First-principles data

orthorhombic Zn2EuBa2(010) surface in Cmcm was studied in DFT (r2SCAN), where its adsorption energy of intact N2 (r²SCAN) equals -1.40 eV.
Si7C7H in P-3m1 was studied in r2SCAN+rVV10, where its volume equals 10.3 Å3/atom.
rhombohedral ReBeON2H(11-20) surface in R3m was studied in r2SCAN+rVV10, where its surface energy γ equals 2.96 J m-2.
orthorhombic Al2MgGeO6 in Imma was studied in hybrid DFT (HSE06), where its ΔHf equals -2.62 eV atom⁻¹.